{"formula": "2H-WS2 (P63/mmc) with Fe on 4.17% of the W sites (7.7×10²⁰ cm⁻³)", "case": "bulk layered crystal, periodic array of neutral dopants, at the undoped r2SCAN+rVV10 lattice, site symmetry -6m2", "xc": "r2SCAN+rVV10", "remark": "not checked against measurements; another form is close in energy, and other methods may prefer it", "mean radius R1 of the first coordination shell of Fe [Å]": 2.425, "magnitude of the Fe off-centring from the lattice site [Å]": 0.00, "magnetic moment per impurity atom [μ_B]": 2.01, "average nearest-neighbor distance of the replaced atom in the undoped crystal [Å]": 2.409, "average relative change in lattice parameter for an unconstrained cell [%]": 0.001, "lattice strain parallel to c on releasing the cell constraint [%]": -0.225}